Formula	Symmetry	Method	Formation energy [eV per atom]
Bi3Pb6Tl	R-3m	r²SCAN+rVV10	0.05
AlCuGeSiAs4	I-4	HSE06	-0.20